Q: What does r2SCAN with half a core hole give for an O atom (neighbours Ga at 1.90 Å (which has 4 O), In at 2.13 Å (5 O), In at 2.14 Å (5 O); 2.67 Å from the defect) at an O vacancy (charge 0; the missing O was bonded to 1 In, 1 Ga and 1 Zn; nearest metals In at 1.8 Å, Zn at 1.9 Å, Ga at 2.3 Å, In at 2.9 Å and In at 3.5 Å) in am-InGaZnO<sub>4</sub> (smeared by 1 eV, energy axis anchored to the peak position measured for ZnO) (remark: such values missed their lab check; a learned potential made the glass)?
A: The O K-edge XANES onset energy at σ = 0.25 Mb is 531.40 eV, the O K-edge absorption centroid position in the 528–548 eV window is 538.59 eV, the O K-edge NEXAFS peak position (1st of 4) is 532.9 eV, the O K-edge photoabsorption peak location (no. 2 of 4) is 536.3 eV, the energy of the 3rd of 4 peaks in the O K-edge XAS spectrum is 542.8 eV and the E<sub>peak</sub> (O K-edge XAS, peak 4 of 4) is 547.1 eV.

Q: What does r2SCAN with a full core hole give for an O atom (neighbours Zn at 1.95 Å (which has 5 O), In at 2.04 Å (5 O), In at 2.12 Å (6 O); 2.78 Å from the defect) at an O vacancy (charge 0; the missing O was bonded to 4 In; nearest metals In at 2.2 Å, In at 2.2 Å, In at 2.4 Å, In at 2.4 Å and In at 3.1 Å) in amorphous oxide with a metal composition of In:Ga:Zn = 4:2:3 (smeared by 1 eV, energy axis anchored to the peak position measured for ZnO) (remark: such values missed their lab check; a learned potential made the glass)?
A: The O K-edge XANES onset energy at σ = 0.25 Mb is 530.86 eV, the O K-edge absorption centroid position in the 528–548 eV window is 538.50 eV, the O K-edge NEXAFS peak position (1st of 4) is 533.5 eV, the O K-edge photoabsorption peak location (no. 2 of 4) is 536.1 eV, the energy of the 3rd of 4 peaks in the O K-edge XAS spectrum is 539.0 eV and the E<sub>peak</sub> (O K-edge XAS, peak 4 of 4) is 543.3 eV.

Task: estimate the r2SCAN with a full core hole result for an O atom (neighbours In at 2.12 Å (which has 4 O), In at 2.19 Å (5 O), In at 2.26 Å (4 O), In at 2.46 Å (5 O); 2.33 Å from the defect) at an O vacancy (charge 0; the missing O was bonded to 4 In; nearest metals In at 1.5 Å, In at 2.1 Å, In at 2.2 Å, In at 2.6 Å and Zn at 3.7 Å) in amorphous oxide with a metal composition of In:Ga:Zn = 5:1:6 (smeared by 1 eV, energy axis anchored to the peak position measured for ZnO) (remark: such values missed their lab check; a learned potential made the glass).
Answer: O K-edge XANES onset energy at σ = 0.25 Mb 530.87 eV, O K-edge absorption centroid position in the 528–548 eV window 537.87 eV, O K-edge NEXAFS peak position (1st of 3) 532.6 eV, O K-edge photoabsorption peak location (no. 2 of 3) 535.6 eV and energy of the 3rd of 3 peaks in the O K-edge XAS spectrum 538.1 eV

Q: What does LAK with a full core hole on r2SCAN geometries give for an O atom (neighbours Ga at 1.81 Å (which has 4 O), Ga at 1.89 Å (5 O), In at 2.16 Å (6 O)) in amorphous In-Ga-O with In:Ga = 1:1 (pristine, quenched model 3, 1 eV broadening, energies calibrated against the measured ZnO peak) (remark: such values missed their lab check; a learned potential made the glass)?
A: The O K-edge XANES onset energy at σ = 0.25 Mb is 532.58 eV, the O K-edge absorption centroid position in the 528–548 eV window is 538.64 eV, the O K-edge NEXAFS peak position (1st of 2) is 535.6 eV and the O K-edge photoabsorption peak location (no. 2 of 2) is 539.5 eV.

Task: estimate the LAK with a full core hole on r2SCAN geometries result for an O atom (of a hydroxyl; neighbours Zn at 1.94 Å (which has 4 O), Zn at 1.97 Å (4 O), Zn at 2.09 Å (4 O); H at 1.015 Å; 1.02 Å from the defect) at interstitial H (charge +1; as a hydroxyl; nearest metals Zn at 2.4 Å, Zn at 2.5 Å, Zn at 2.5 Å, Zn at 2.5 Å and In at 2.6 Å) in amorphous In-Zn-O with In:Zn = 1:3 (smeared by 1 eV, energy axis anchored to the peak position measured for ZnO) (remark: such values missed their lab check; a learned potential made the glass).
Answer: O K-edge XANES onset energy at σ = 0.25 Mb 533.75 eV, O K-edge absorption centroid position in the 528–548 eV window 540.07 eV, O K-edge NEXAFS peak position (1st of 4) 537.3 eV, O K-edge photoabsorption peak location (no. 2 of 4) 538.9 eV, energy of the 3rd of 4 peaks in the O K-edge XAS spectrum 541.6 eV and E<sub>peak</sub> (O K-edge XAS, peak 4 of 4) 546.2 eV

Task: estimate the r2SCAN with a full core hole result for an O atom (neighbours Zn at 1.94 Å (which has 4 O), Zn at 1.97 Å (4 O), Zn at 2.13 Å (4 O), In at 2.13 Å (6 O)) in amorphous oxide with a metal composition of In:Ga:Zn = 1:1:4 (pristine, quenched model 1, 1 eV broadening, energies calibrated against the measured ZnO peak) (remark: such values missed their lab check; a learned potential made the glass).
Answer: O K-edge XANES onset energy at σ = 0.25 Mb 531.88 eV, O K-edge absorption centroid position in the 528–548 eV window 538.38 eV, O K-edge NEXAFS peak position (1st of 3) 533.9 eV, O K-edge photoabsorption peak location (no. 2 of 3) 537.5 eV and energy of the 3rd of 3 peaks in the O K-edge XAS spectrum 543.6 eV

Q: What does r2SCAN with half a core hole give for an O atom (of a hydroxyl; neighbours In at 2.15 Å (which has 6 O), In at 2.18 Å (6 O), In at 2.54 Å (6 O); H at 0.993 Å; 0.99 Å from the defect) at interstitial H (charge +1; as a hydroxyl; nearest metals In at 2.6 Å, Zn at 2.6 Å, In at 2.7 Å, In at 2.9 Å and In at 3.0 Å) in amorphous In-Zn oxide (In:Zn = 1:1) (1 eV broadening, energy scale calibrated to ZnO's measured peak) (remark: such values missed their lab check; a learned potential made the glass; includes a lasting rearrangement of the glass)?
A: The O K-edge XANES onset energy at σ = 0.25 Mb is 533.08 eV, the O K-edge absorption centroid position in the 528–548 eV window is 540.19 eV, the O K-edge NEXAFS peak position (1st of 4) is 534.5 eV, the O K-edge photoabsorption peak location (no. 2 of 4) is 537.8 eV, the energy of the 3rd of 4 peaks in the O K-edge XAS spectrum is 539.8 eV and the E<sub>peak</sub> (O K-edge XAS, peak 4 of 4) is 542.6 eV.

Q: What does LAK with a full core hole on r2SCAN geometries give for an O atom (neighbours Ga at 1.86 Å (which has 4 O), In at 2.05 Å (5 O), In at 2.28 Å (6 O), In at 2.57 Å (6 O); 2.08 Å from the defect) at an O vacancy (charge +2; the missing O was bonded to 2 In and 1 Ga; nearest metals In at 2.0 Å, In at 2.2 Å, Ga at 2.3 Å, In at 3.6 Å and Zn at 3.8 Å) in amorphous oxide with a metal composition of In:Ga:Zn = 10:1:1 (smeared by 1 eV, energy axis anchored to the peak position measured for ZnO) (remark: such values missed their lab check; a learned potential made the glass; includes a lasting rearrangement of the glass)?
A: The O K-edge XANES onset energy at σ = 0.25 Mb is 531.15 eV, the O K-edge absorption centroid position in the 528–548 eV window is 538.49 eV, the O K-edge NEXAFS peak position (1st of 3) is 534.6 eV, the O K-edge photoabsorption peak location (no. 2 of 3) is 538.9 eV and the energy of the 3rd of 3 peaks in the O K-edge XAS spectrum is 545.2 eV.

Q: What does r2SCAN with a full core hole give for an O atom (neighbours Ga at 1.84 Å (which has 4 O), Zn at 1.97 Å (4 O), In at 2.21 Å (6 O)) in amorphous oxide with a metal composition of In:Ga:Zn = 3:1:1 (pristine, quenched model 3, 1 eV broadening, energies calibrated against the measured ZnO peak) (remark: such values missed their lab check; a learned potential made the glass)?
A: The O K-edge XANES onset energy at σ = 0.25 Mb is 531.90 eV, the O K-edge absorption centroid position in the 528–548 eV window is 538.63 eV, the O K-edge NEXAFS peak position (1st of 4) is 533.8 eV, the O K-edge photoabsorption peak location (no. 2 of 4) is 536.7 eV, the energy of the 3rd of 4 peaks in the O K-edge XAS spectrum is 538.2 eV and the E<sub>peak</sub> (O K-edge XAS, peak 4 of 4) is 541.9 eV.

Task: estimate the r2SCAN with a full core hole result for an O atom (neighbours In at 2.08 Å (which has 6 O), In at 2.08 Å (5 O), In at 2.21 Å (6 O)) in amorphous In-Ga-Zn oxide (In:Ga:Zn = 3:1:2) (defect-free, quenched sample 3, rearranged to a lower form, 1 eV broadening, energy scale calibrated to ZnO's measured peak) (remark: such values missed their lab check; a learned potential made the glass).
Answer: O K-edge XANES onset energy at σ = 0.25 Mb 531.02 eV, O K-edge absorption centroid position in the 528–548 eV window 538.25 eV, O K-edge NEXAFS peak position (1st of 3) 532.9 eV, O K-edge photoabsorption peak location (no. 2 of 3) 535.3 eV and energy of the 3rd of 3 peaks in the O K-edge XAS spectrum 538.4 eV

Task: estimate the LAK with a full core hole on r2SCAN geometries result for an O atom (neighbours Ga at 1.81 Å (which has 4 O), In at 2.12 Å (5 O), In at 2.16 Å (5 O); 3.39 Å from the defect) at an O vacancy (charge 0; the missing O was bonded to 4 In; nearest metals In at 1.9 Å, In at 2.1 Å, In at 2.3 Å, In at 3.0 Å and Ga at 3.2 Å) in amorphous In-Ga-O with In:Ga = 3:1 (smeared by 1 eV, energy axis anchored to the peak position measured for ZnO) (remark: such values missed their lab check; a learned potential made the glass; it may ionize in a larger cell).
Answer: O K-edge XANES onset energy at σ = 0.25 Mb 531.84 eV, O K-edge absorption centroid position in the 528–548 eV window 538.52 eV, O K-edge NEXAFS peak position (1st of 2) 534.4 eV and O K-edge photoabsorption peak location (no. 2 of 2) 536.4 eV

Q: What does r2SCAN with a full core hole give for an O atom (neighbours Ga at 1.80 Å (which has 4 O), Ga at 1.84 Å (4 O), Zn at 2.07 Å (4 O)) in amorphous oxide with a metal composition of In:Ga:Zn = 1:1:2 (pristine, quenched model 2, 1 eV broadening, energies calibrated against the measured ZnO peak) (remark: such values missed their lab check; a learned potential made the glass)?
A: The O K-edge XANES onset energy at σ = 0.25 Mb is 532.55 eV, the O K-edge absorption centroid position in the 528–548 eV window is 538.59 eV, the O K-edge NEXAFS peak position (1st of 3) is 534.5 eV, the O K-edge photoabsorption peak location (no. 2 of 3) is 536.4 eV and the energy of the 3rd of 3 peaks in the O K-edge XAS spectrum is 539.4 eV.

Q: What does r2SCAN with half a core hole give for an O atom (neighbours Zn at 1.92 Å (which has 4 O), Zn at 1.98 Å (4 O), In at 2.03 Å (5 O)) in amorphous oxide with a metal composition of In:Ga:Zn = 1:3:6 (defect-free melt-quenched model 4, after rearrangement to a lower-energy configuration, 1 eV broadening, energies calibrated against the measured peak of ZnO) (remark: such values missed their lab check; a learned potential made the glass)?
A: The O K-edge XANES onset energy at σ = 0.25 Mb is 531.25 eV, the O K-edge absorption centroid position in the 528–548 eV window is 538.67 eV, the O K-edge NEXAFS peak position (1st of 5) is 534.0 eV, the O K-edge photoabsorption peak location (no. 2 of 5) is 536.5 eV, the energy of the 3rd of 5 peaks in the O K-edge XAS spectrum is 538.0 eV and the E<sub>peak</sub> (O K-edge XAS, peak 4 of 5) is 542.2 eV.

Q: What does r2SCAN with half a core hole give for an O atom (neighbours Zn at 1.97 Å (which has 4 O), Zn at 2.03 Å (4 O), In at 2.14 Å (5 O), In at 2.19 Å (5 O)) in amorphous In-Ga-Zn oxide (In:Ga:Zn = 5:1:3) (defect-free, quenched sample 3, 1 eV broadening, energy scale calibrated to ZnO's measured peak) (remark: such values missed their lab check; a learned potential made the glass)?
A: The O K-edge XANES onset energy at σ = 0.25 Mb is 531.68 eV, the O K-edge absorption centroid position in the 528–548 eV window is 538.70 eV, the O K-edge NEXAFS peak position (1st of 3) is 533.4 eV, the O K-edge photoabsorption peak location (no. 2 of 3) is 539.3 eV and the energy of the 3rd of 3 peaks in the O K-edge XAS spectrum is 545.5 eV.